Crystal; Symmetry; System; Method; Result
CuGa2Si2N5; Cc; -; r²SCAN; mean atomic volume 10.4 Å3/atom
Ti6AlC4; Cmcm; -; r²SCAN; magnetic moment 0.00 μB/atom
LiWO3; Pnma; -; r2SCAN+U; magnetic moment 0.00 μB/atom
Mn2TlAs2; I4/mmm; -; r²SCAN; mean atomic volume 22.2 Å3/atom
Ta2V4InSn; P4/mmm; (211) surface; r²SCAN; specific surface energy 2.16 J/m²
Cu3ScO3; P2/c; -; r²SCAN; mean atomic volume 12.1 Å3/atom
Sb3S4; P21/m; -; r2SCAN+rVV10; magnetic moment 0.00 μB/atom
(010) NaCuHfS3 surface; Cmcm; -; r²SCAN; specific surface energy 0.31 J/m²
Li6ZnV3O3H6F23; R3; start: r²SCAN; derived from DFT (r2SCAN); Eg (r2SCAN starting point of G0W0) 3.92 eV
Sr2ZnI6; P21/c; -; r²SCAN; enthalpy of formation -1.54 eV/atom
PtWSe4; P312; -; rev-vdW-DF2; mean atomic volume 22.2 Å3/atom
BiNi2TiO6; R3; -; r2SCAN+U+rVV10; enthalpy of formation -1.81 eV/atom
Pb3S; P63/mcm; -; r2SCAN+rVV10; mean atomic volume 28.5 Å3/atom
YPtCu4; F-43m; -; r²SCAN; mean atomic volume 14.2 Å3/atom
YMnC2; Cmcm; -; r²SCAN; enthalpy of formation -0.35 eV/atom
Fe2PdS4; Cmmm; -; r2SCAN+rVV10; magnetic moment 0.28 μB/atom